Calculated properties

Within transition-state theory on rev-vdW-DF2//r²SCAN+rVV10, (cyclopentadienyl)tris(dimethylamido)hafnium adsorbed on a full inhibitor layer of acetylacetone (enol) (bound by Hacac + NH2* → C5H7O2* + NH3; 3.4 per nm²) on non-crystalline Si3N4 with 4.3 surface NH2 and 4.3 surface NH per square nanometer (1.16 nm² cell, gas at 10 Pa) (remark: not checked against measurements; one patch of a glass that a learned potential made; the slab has a lower form; with estimated vibrations) is found to have a log10 of the equilibrium fractional coverage by the intact molecule at 250 °C, ignoring reactions of -12.0. Within r2SCAN, a substitutional Sc impurity in diamond cubic Si (Fd-3m) (net spin 0 μB at charge +1 and 1 μB at charge 0, in a metastable form at charge +1) (remark: one charge would lose its carrier to a band; such values missed their lab check) is found to have a Franck–Condon energy E_FC in final charge state +1, from the ground-state geometry of initial charge state 0 of 0.12 eV, a mean number of phonons emitted (Huang–Rhys factor) on relaxing in charge state +1 from the charge 0 geometry of 11, an accepting-mode phonon energy ħΩ for charge state +1, along the +1/0 configuration coordinate of 12 meV, a Franck–Condon energy E_FC in final charge state 0, from the ground-state geometry of initial charge state +1 of 0.15 eV, a mean number of phonons emitted (Huang–Rhys factor) on relaxing in charge state 0 from the charge +1 geometry of 15 and an accepting-mode phonon energy ħΩ for charge state 0, along the +1/0 configuration coordinate of 10 meV. the second intermediate in the aqueous cleavage of the Si-O bond of Si(NHSiH3)(OSiH3)(OH)-OSiH3 (a cluster model of silicon oxynitride) by HF2⁻ (3 further explicit waters, etchant at 1 mol/L, associative path; at this point: adduct) was studied in B3LYP-D4/C-PCM, where its Si(central)–O(leaving) bond length equals 1.897 Å, its length of the new Si-F bond equals 1.714 Å and its new bond–leaving group bond angle equals 178 degrees. Al at the coincidence interface of Rh(111) with Al-terminated α-Al2O3(0001) (substituting on the most open Rh site, one solute atom per 0.75 nm², matched at 3:1 surface cells, rotated by 30°, Al2O3 strained by -2.2% and -2.2%) was studied in r2SCAN (remark: not checked against measurements; an idealized interface, with no sites tried inside the Al2O3; the cell's two interfaces act on each other across the thin layer; the host has moments that may be an artifact), where its solute segregation energy, referenced to a substitutional site in bulk Rh (negative values favour segregation) equals -0.28 eV. Within r²SCAN ΔSCF, a pair made of a native N interstitial and a native N interstitial in wurtzite AlN (P63mc) (charge 0, atom: N with 4 Al at 1.79 to 1.97 Å, 2.4 Å from the defect) (remark: such values missed their lab check) is found to have an E_B(N 1s) − E_B(N 1s, perfect crystal) of -0.56 eV, an initial-state N 1s binding-energy shift with respect to the pristine crystal of -0.57 eV and a ΔE_B(N 1s) due to final-state effects (vs. the pristine host) of 0.01 eV. Within harmonic transition-state theory on rev-vdW-DF2, the dissociation of adsorbed CH2NH2 into adsorbed CH2 and NH2 on Si-terminated C49 TiSi2(021) (lattice parameters a < c < b) (remark: this method missed its lab check on barriers) is found to have a base-10 logarithm of the forward reaction rate constant in s⁻¹ at 200 °C of -2.0, a base-10 logarithm of the forward reaction rate constant in s⁻¹ at 300 °C of 0.7, a base-10 logarithm of the forward reaction rate constant in s⁻¹ at 400 °C of 2.6 and a lg(k_rev/s⁻¹) at 300 °C, site-normalised, unit coverages of -7.5. Within PBEsol ΔSCF on r²SCAN geometries, Al-site Sb in α-Al2O3 (charge +2, atom: Al with 6 O at 1.80 to 2.10 Å, 2.8 Å from the defect) (remark: such values missed their lab check, which had only other elements) is found to have an E_B(Al 2p) − E_B(Al 2p, perfect crystal) of 1.16 eV. Within HSE06, O-site N in wurtzite ZnO (P63mc) (remark: not checked against measurements) is found to have a photoluminescence linewidth at room temperature for recombination of a valence-band hole with the defect in charge state -1 of 0.49 eV. Within r2SCAN, W substitution for Co at the Σ11 (113)[1-10] symmetric tilt GB in fluorite CoSi2 (one solute atom per 0.94 nm²) (remark: not checked against measurements) is found to have a solute segregation energy to the energetically preferred site from a substitutional site in bulk CoSi2 (negative if bound) of -1.88 eV. An O atom (bonded to 1 In and 3 Zn; 2.54 Å from the defect) at an O vacancy (charge +2; the missing O was bonded to 1 In and 3 Zn; nearest metals Zn at 2.1 Å, In at 2.2 Å, Zn at 2.7 Å, Zn at 2.8 Å and Ga at 3.3 Å) in reduced-density amorphous InGaZnO4 (ρ = 5.53 g cm⁻³) was studied in LAK on r²SCAN geometries (remark: such values missed their lab check; a learned potential made the glass), where its ¹⁷O C_Q equals -3.21 MHz. The reaction O-H* + HfCl4 → O-HfCl3* + HCl (first ligand exchange) on hydroxylated monoclinic HfO2(-111) with 2.3 terminal and 2.3 bridging OH/nm² (1.31 nm² cell) was studied in r²SCAN+rVV10 (remark: this method missed its lab check on barriers; a lower path may exist), where its relative energy of the transition state (zero = separated reactants) equals -1.92 eV and its reverse activation energy from an intermediate equals 1.21 eV. Within r²SCAN+rVV10//rev-vdW-DF2, the reaction PFO* → PO* + F* on Ru(0001) (remark: the same calculation in rev-vdW-DF2 missed its lab check) is found to have an energy barrier for the surface reaction from the adsorbed initial state of 0.97 eV. Within LAK, RbHg2 (Imma) (r2SCAN structure, axes a < b < c) is found to have a ρλ along the a axis at constant λ of 20.2 ×10⁻¹⁶ Ω m², a (ρ₀λ)_b, constant mean free path of 19.7 ×10⁻¹⁶ Ω m², a ρ₀λ product along c (constant mean free path approximation) of 27.2 ×10⁻¹⁶ Ω m² and a resistivity times electron mean free path (same λ for all states, from the directional mean of the conductivity) of 21.9 ×10⁻¹⁶ Ω m². Within HSE06 on r²SCAN geometries, an O atom (neighbours Ga at 1.85 Å (which has 4 O), Zn at 2.07 Å (5 O), In at 2.09 Å (5 O); 2.71 Å from the defect) at an O vacancy (charge +1; the missing O was bonded to 2 In, 1 Ga and 1 Zn; nearest metals In at 2.1 Å, Zn at 2.2 Å, In at 2.4 Å, Ga at 3.0 Å and Zn at 3.1 Å) in amorphous In-Ga-Zn oxide (In:Ga:Zn = 1:3:2) (remark: a learned potential made the glass; this form is never the stable one in HSE06) is found to have a local s spin magnetization inside the PAW sphere of 0.010 electrons and a p-electron spin moment of the atom within its PAW sphere of 0.043 electrons. Within LAK on r²SCAN geometries, a Zn atom (bonded to 5 O at 1.94 to 2.19 Å) in amorphous Ga-Zn-O with Ga:Zn = 1:1 (defect-free, quenched sample 2) (remark: such values missed their lab check; a learned potential made the glass) is found to have a C_Q (e²qQ/h) of ⁶⁷Zn of 9.3 MHz. Within HSE06 ΔSCF on r²SCAN+rVV10 geometries, a C atom (in C7H18NSi, which has no bond to the surface; bonded to 2 H and 2 C; one of 2 alike) of reacted trimethyl(pyrrolidino)silane (turned into C7H18NSi (with H from the slab, with no bond to the surface)) on OH-terminated amorphous SiO2 (4.1 OH nm⁻²) (coverage 0.69 per nm²) (remark: its lab check passed, but had no case like this; one small patch, and a learned potential made the glass; the surface is metastable, as it has a lower form; other products may be lower) is found to have a C 1s core-level binding energy (CLBE, from the surface's pre-adsorption vacuum level, aligned to one measured peak) of 290.62 eV. Within r²SCAN+rVV10, the reaction P=O + NH3 → P(NH2)-OH of one molecule with one P=O bond in Si32P4O74 model of phosphosilicate glass with one phosphorus atom per eight silicon atoms (at one 1.45 Å bond picked as typical, with the attacked P bonded to 4 O, and the double bond's O to 1 P, at the transition state) (remark: the glass is a bond-switching model) is found to have an imag. freq. (rest of host fixed) of 1258 cm-1, a distance from the attacked P to the double bond's O of 1.56 Å, an internuclear distance r between the attacked phosphorus and the nitrogen of the attacking molecule of 1.91 Å, an internuclear distance r from the transferred H to the N of the attacking molecule of 1.32 Å and a distance from the double bond's O to the transferred H of 1.20 Å. Within r²SCAN+rVV10, the reaction SiMe(NMe2)3 → C7H20N3Si* + H* (by C-H scission; SiMe(NMe2)3 = tris(dimethylamino)(methyl)silane) on bare Cu(111) (0.88 nm² cell) (remark: not checked against measurements) is found to have an energy of the adsorbed products relative to the separated reactants of -0.56 eV. Zr-site Re in monoclinic ZrO2 (in its lowest form at each charge) was studied in r2SCAN (remark: the supercell may bias an open shell's anisotropy; not checked against measurements), where its slope of defect formation energy vs. (001) biaxial tensile strain, charge state +1, Fermi level at VBM equals 106 meV/% and its linear coefficient of E_f(ε) for uniaxial stress in the [100] direction, ε > 0 in tension, charge state +1, ε_F at the VBM equals 56 meV/%. breakdown of Ir(C2H5)F5 already adsorbed on Al/Ir-terminated IrAl(110) into IrF5* and C2H5* was studied in r²SCAN+rVV10//rev-vdW-DF2 (remark: this method puts whole depositions too far uphill), where its reaction energy relative to isolated adsorbed species, without coadsorbate interactions equals -0.99 eV. Within HSE06-D3(BJ)//r²SCAN+rVV10, the reaction Zr* + 4 F* + 3 CH3OH(g) → Zr vacancy + ZrF(OCH3)3(g) + 3 HF(g) at a top Zr atom (originally bonded to already come out onto the surface, 6.4 Å from its site, and has 6 F) on fluorinated monoclinic ZrO2(-111), with 18.0 F per nm² (in a rebuilt form of the surface, 1.33 nm² cell) (remark: r2SCAN+rVV10 missed its lab check on which materials etch; the surface has many rebuilt forms, and lower ones may exist; the surface is metastable, as it has a lower form) is found to have an overall reaction energy, normalized per atom removed of 3.66 eV. Within PBEsol, a single Ir adatom on Ir(111) under 1.5% of biaxial tension (remark: the same calculation in r2SCAN+rVV10 missed its lab check on metal adatoms) is found to have a ΔE_ads from the free atom (negative = exothermic) of -6.399 eV. The reaction O-H* + Ru(acac)3 → O-Ru(acac)2* + Hacac (Ru(acac)3 = tris(acetylacetonato)ruthenium) on a-MoO3 with 4.1 OH/nm² (Mo native oxide model) (1.46 nm² cell) was studied in optB88-vdW//r²SCAN+rVV10 (remark: r2SCAN+rVV10 missed its lab check on barriers; an electron probably moves on adsorption; from a constrained structure, not a true saddle; one patch of a glass that a learned potential made; the adsorbed molecule is an ion), where its activation energy from the adsorbed state equals 0.93 eV. Within r2SCAN, N at the Σ5 (210)[001] symmetric tilt grain boundary in bcc Mo (interstitial, 1.13 solute atoms per nm²) is found to have a min. N-Mo interatomic distance, d_min of 2.10 Å, a q_Bader(N solute) of -1.55 e and an increase in normal expansion over the pure, solute-free grain boundary of 0.03 Å. Within RPBE on r²SCAN+rVV10 geometries, single Na atom on free-standing ML 1H-WSe2 with a pair of nearest-neighbour vacant Se columns (remark: not checked against measurements; leaving the opening costs more) is found to have an activation energy for penetration of the sheet from the site where it lands of 1.74 eV. Within a collision-limit estimate on ωB97M-V//PBE0-D3(BJ), the gas-phase reaction [MoOF4]2 → 2 MoOF4 (remark: not checked against measurements; at the collision or kT/h limit) is found to have an upper bound on log10(k∞/s⁻¹) at 300 °C of 13.1 and an upper bound on log10(k∞/s⁻¹) at 400 °C of 13.1. m-phase Hf0.5Zr0.5O2 with P21/c symmetry (clamped to the polar phase's (111) plane at -2% biaxial strain, in its own lowest orientation, one quasi-random Hf16Zr16O64 cell) was studied in r²SCAN+rVV10 (remark: not checked against measurements; the monoclinic phase is strongly distorted), where its short lattice constant of the pseudocubic cell equals 5.041 Å, its intermediate pseudocubic lattice parameter equals 5.156 Å and its length of the longest pseudocubic cell edge equals 5.351 Å. the gas-phase reaction SiH3N(C(CH3)(NCH3))(CH3) → SiH3N(C(CH3)(N))(CH3) + CH3 was studied in a collision-limit estimate on ωB97M-V//PBE0-D3(BJ) with Lindemann falloff (remark: not checked against measurements), where its log10 of the upper limit to the rate constant in s⁻¹ at 300 °C in 100 Pa of N2 equals -11.3. A Ga atom (bonded to 4 N at 1.95 to 1.96 Å; 1.6 Å into the Al0.25Ga0.75N from the interface at the Ga face (0001) of GaN) in a stack of pseudomorphic Al0.25Ga0.75N/GaN(0001) was studied in HSE06 (remark: one small model of the interface; the alloy is an ordered stand-in), where its gallium partial atomic charge (IAO scheme, ground state) equals 0.85 e. Within ωB97M-V//ωB97X-D3(BJ), the gas-phase electron-impact dissociative ionization As(O)H + e⁻ → H⁺ + AsO + 2e⁻ (remark: not checked against measurements) is found to have a thermochemical onset at 0 K of 15.93 eV. the reaction HfI* + H* → Hf* + HI* on Si-terminated HfSi(210) (axes b < c < a) was studied in rev-vdW-DF2 (remark: this method missed its lab check; only an estimate, as no saddle converged), where its energy barrier measured from the isolated adsorbed reactants equals 2.65 eV. gaseous VO(NH2)3⁻ (doublet, anion of: triamidooxovanadium) was studied in ωB97X-D3(BJ), where its Hirshfeld spin population per amido ligand (lowest value) equals 0.01 and its highest amido-group spin population (Hirshfeld) equals 0.03.